First-principles data

Sc7Fe2Te2 (Imm2) was studied in r2SCAN (remark: doubtful: it includes the strain energy of another functional's geometry), where its formation energy equals -0.49 eV/atom.
Within BEEF-vdW, FeNi2Co2Pt4 (Cm) (remark: doubtful: it includes the strain energy of another functional's geometry) is found to have a formation energy of -0.11 eV/atom.